Calculated properties

Compound; Space group; Functional; Net moment [μB/atom]
titanite-type NaTiO(PO4); -; r2SCAN+rVV10; 0.00
Cs4Sn7Sb12; P-43n, no. 218; r2SCAN+rVV10; 0.00
NaCuS; P6_3/mmc, no. 194; r2SCAN+rVV10; 0.00
Pd2PtTe4; R-3m; vdW-DF-cx; 0.00